Simulation summary

## InGaZnO$_4$ quenched into the amorphous state at 3 K ps⁻¹, O atom (bonded to 1 In and 2 Ga; to 2 In and 1 Ga without the defect; 2.90 Å from the defect) at an O vacancy holding one H (charge +1; as H on metal; the missing O was bonded to 1 Ga and 2 Zn; nearest metals Ga at 1.5 Å, Zn at 2.0 Å, Zn at 2.6 Å, Ga at 2.9 Å and Ga at 2.9 Å)
HSE06 on r2SCAN geometries results
remark: such values missed their lab check; a learned potential made the glass; includes a lasting rearrangement of the glass; the sign means little, as η is near 1
nuclear quadrupole coupling constant C_Q of ¹⁷O: -4.11 MHz